## beta-lead(IV) oxide, biaxially strained by +1% in the (110) plane, cell otherwise fixed
MACE-MPA-0 (machine-learned potential) results
energy relative to the unstrained cell: 2.699 meV/atom
mean in-plane stress, positive in tension: 2.828 GPa

## trigonal Ga₆P₂AsSb₃ (space group P3m1, no. 156), ε_biax = +2% in the (0001) plane
rSCAN results
energy relative to the unstrained cell: 8.752 meV/atom
mean in-plane stress, positive in tension: 2.684 GPa

## tetragonal intermetallic U₂RuGa₈ (space group P4/mmm, no. 123), +2.4% [001] uniaxial strain
DFT (LDA) results
remark: not the ground state; doubtful
energy relative to the unstrained cell: 4.077 meV/atom
uniaxial stress, positive in tension: 3.052 GPa

## tetragonal intermetallic NiIn₄Ag (space group P4/mmm, no. 123), biaxially strained by +1.5% in the (001) plane, cell otherwise fixed
MACE-MPA-0 (machine-learned potential) results
energy relative to the unstrained cell: 3.377 meV/atom
mean in-plane stress, positive in tension: 1.615 GPa

## monoclinic KAgHgS₂ (potassium silver mercury sulfide) (space group C2/m, no. 12), ε_biax = -1.5% in the (010) plane
DFT-PBEsol results
energy relative to the unstrained cell: 1.502 meV/atom
mean in-plane stress, positive in tension: -0.576 GPa

## monoclinic C₄H₉N (space group P2₁/c, no. 14), [100]–[010] shear strain: +6.75%
r2SCAN+rVV10 results
energy relative to the unstrained cell: 0.694 meV/atom
shear stress: 0.429 GPa

## monoclinic ordered Hf₀.₇₅Zr₀.₂₅PdGe (space group Pm, no. 6), ε_biax = +1% in the (001) plane
PET-OMat-S (machine-learned potential) results
energy relative to the unstrained cell: 2.688 meV/atom
mean in-plane stress, positive in tension: 2.470 GPa

## Th3P4-type U₃Sb₄, biaxially strained by +2.4% in the (111) plane, cell otherwise fixed
PET-OMat-S+D3(BJ) (machine-learned potential) results
energy relative to the unstrained cell: 15.68 meV/atom
mean in-plane stress, positive in tension: 3.825 GPa